Simulation summary

| Formula | Symmetry | Case | Functional | Remark | Result |
|---|---|---|---|---|---|
| GeSi10C5 | P3m1 | at 16 GPa | GFN1-xTB (tight binding) | - | N(E) within ~0.4 eV of E_F 0.269 states/eV per atom |
| Sc3Au2Cu | P-3m1 | - | r²SCAN | - | N(E) within ~0.4 eV of E_F 0.694 states/eV per atom; shear modulus (VRH average) 41.02 GPa; Hill Young's modulus E_H 109.3 GPa; stiffness matrix element C11 172.8 GPa; stiffness matrix element C12 83.31 GPa; stiffness matrix element C13 74.46 GPa |
| AgAuCu3In | P3m1 | - | r2SCAN+D3(BJ)-ATM+SOC | - | N(E) within ~0.4 eV of E_F 0.284 states/eV per atom |
| Ba3Au2Zn2P4 | P-3m1 | at 6 GPa | HSE06 | - | N(E) within ~0.4 eV of E_F 0.098 states/eV per atom |
| CrAl12 | Im-3 | on the lattice of CrPd12 | r²SCAN | - | N(E) within ~0.4 eV of E_F 0.366 states/eV per atom |
| Ni6Ag2SnPb11 | Pm | - | HSE12 | - | N(E) within ~0.4 eV of E_F 0.361 states/eV per atom |
| Y6Ru4ZnCd | P4/mmm | - | r²SCAN | - | N(E) within ~0.4 eV of E_F 0.601 states/eV per atom |
| Cu4Sn2SeSTe4 | Cm | on the lattice of Cu4Ge2SeSTe4 | MS-B86bl | - | N(E) within ~0.4 eV of E_F 0.200 states/eV per atom |
| FeZrF6 | P4/mmm | P4/mmm order with 33% unlike pairs | v2-sregTM | - | N(E) within ~0.4 eV of E_F 0.366 states/eV per atom; spin polarization around the Fermi energy -76.42 %; maximum local spin moment 3.899 μB |
| Nb3VCr2Co2 | Fmm2 | - | GGA-PBEsol | - | N(E) within ~0.4 eV of E_F 1.035 states/eV per atom |
| TiNb3Co7Cu | R3m | -4.5% uniaxial strain along [11-20] | LDA | - | N(E) within ~0.4 eV of E_F 1.415 states/eV per atom |
| Y6As2SbBi3 | C2/m | at 1 GPa | r²SCAN | - | N(E) within ~0.4 eV of E_F 0.127 states/eV per atom |
| BaSrPdAg3Ga4 | I212121 | +4.5% uniaxial strain along [001], other dimensions held | r2SCAN+D3(BJ)-ATM | - | N(E) within ~0.4 eV of E_F 0.506 states/eV per atom |
| ordered Cu5Al0.5In0.5 | P-62m | +2% biaxial strain in the (0001) plane | optB88-vdW | - | N(E) within ~0.4 eV of E_F 0.289 states/eV per atom |
| Ca4Co3Ir3Pb2 | R-3m | +2% biaxial strain in the (0001) plane | vdW-DF | - | N(E) within ~0.4 eV of E_F 0.995 states/eV per atom; spin polarization around the Fermi energy -39.68 %; maximum local spin moment 1.383 μB |
| Gd4MnFe3Si4 | I-42m | - | MS1 | doubtful | N(E) within ~0.4 eV of E_F 0.583 states/eV per atom; spin polarization around the Fermi energy 16.69 %; maximum local spin moment 7.022 μB |
| Fe6Cu3PdNi2 | P4/mmm | - | HSE06 | - | N(E) within ~0.4 eV of E_F 0.397 states/eV per atom; spin polarization around the Fermi energy -49.34 %; maximum local spin moment 3.229 μB |
| AsTe | C2/c | at 3 GPa | rev-vdW-DF2 | - | N(E) within ~0.4 eV of E_F 0.338 states/eV per atom |
| TaNb2MoC4 | P-1 | C2/m order | HSE06 | - | N(E) within ~0.4 eV of E_F 0.278 states/eV per atom |
| Ru5Ni2Ge4 | P3m1 | - | r²SCAN | - | N(E) within ~0.4 eV of E_F 0.718 states/eV per atom |
| UNi2Ge2 | I4/mmm | - | SCAN+rVV10 | - | N(E) within ~0.4 eV of E_F 1.604 states/eV per atom; maximum local spin moment 2.198 μB |
| ordered Ge0.875Si0.125C | R3m | at 1.5 GPa | LDA | - | N(E) within ~0.4 eV of E_F 0.152 states/eV per atom |
| BaMgAg2Al | F222 | I-4m2 order | r²SCAN | - | N(E) within ~0.4 eV of E_F 0.555 states/eV per atom |
| Cr3FeCo4 | I4/mmm | -3% biaxial strain in the (001) plane | r²SCAN | doubtful | N(E) within ~0.4 eV of E_F 0.883 states/eV per atom; maximum local spin moment 2.523 μB |